Computed values

Compound; Symmetry; System; Functional; Remark; Result
tetragonal Sc2CuO4; P4/ncc, tetragonal; -; HSE06; not the ground state; atomic volume 11.2 Å3/atom
rhombohedral Ge6SiC; R3m, rhombohedral; -1% uniaxial strain along [0001]; PBEsol; -; lowest q = 0 optical phonon frequency ν_opt (minus sign if imaginary) 52.07 cm^-1
rhombohedral Hf2CrMn3; R-3m, rhombohedral; +1.5% uniaxial strain along [1-100], other dimensions held; PBEsol+DMFT; -; "largest lasting magnetic moment of any d shell in the paramagnetic regime 1.258 μB; maximum equal-time d-shell moment 2.446 μB; ratio of the quasiparticle effective mass to the band mass 2.324"
cubic HfAuGa; F-43m, cubic; -; WC; -; lowest q = 0 optical phonon frequency ν_opt (minus sign if imaginary) 156.4 cm^-1
Hf2TiTe3H6; Cm; -; PBEsol; -; ΔE_f -0.55 eV atom⁻¹
tetragonal Sr2RuRhGe2; P-4m2, tetragonal; -; PET-OMat-S (machine-learned potential); doubtful: it relaxed to a cell whose proportions differ from the given one's by over 8%; "elastic stiffness coefficient c11 111.6 GPa; elastic stiffness coefficient c12 31.64 GPa; elastic stiffness coefficient c13 10.91 GPa; elastic stiffness coefficient c33 -11.94 GPa; elastic stiffness coefficient c44 22.52 GPa"
tetragonal BSi2As; I-42d, tetragonal; at 3 GPa; r²SCAN; -; atomic volume 15.8 Å3/atom
tetragonal CrRh4; I4/mmm, tetragonal; -; HSE06; -; ΔE_f 0.18 eV atom⁻¹
NbPdGa; P63/mmc; -; SevenNet-0 (machine-learned potential); -; "shear modulus (VRH average) 39.22 GPa; VRH-averaged elastic modulus E 109.7 GPa; elastic stiffness coefficient c11 248.1 GPa; elastic stiffness coefficient c12 168.3 GPa; elastic stiffness coefficient c13 139.9 GPa; elastic stiffness coefficient c33 240.8 GPa"
orthorhombic LaTiNO2; I212121, orthorhombic; -; HSE06; -; theoretical E_g 2.32 eV
Cs2Sb2SSe3; P1; -; PET-OMAD-S (machine-learned potential); -; atomic volume 38.6 Å3/atom
tetragonal SrCaCd; P4/nmm, tetragonal; -; HSE06; -; incompressibility 20 GPa